Computed values

hydroxylated m-HfO2(-111) with 2.3 terminal OH, 2.3 bridging OH and 2.3 H2O per nm², surface O atom (bonded to H and Hf, and to Al of the adsorbate; level with the adsorbate-free surface's top heavy atom) beside the adsorbed product of the step O-H* + AlMe3 → O-AlMe2* + CH4, adsorbed at an areal density of 0.76/nm² | r2SCAN on r2SCAN+rVV10 geometries (remark: the product may have lower forms) | O Bader charge (ground state): -1.45 e | atoms-in-molecules (AIM) charge on O with the core vacancy present and its charge counted: -0.93 e